H2O adsorbed on a full inhibitor layer of hexamethyldisilazane (bound by SiMe3(NHSiMe3) + H* → SiC3H9* + SiC3H11N; 2.5 per nm²) on amorphous HfO2 with 6.7 OH per nm² (1.19 nm² cell) was studied in r2SCAN+rVV10 (remark: one patch of a glass that a learned potential made), where its shortest distance from the molecule's O to the surface's Hf equals 2.38 Å, its shortest distance from the molecule's H to the surface's O equals 1.83 Å and its net Bader charge of the adsorbed molecule equals -0.01 e.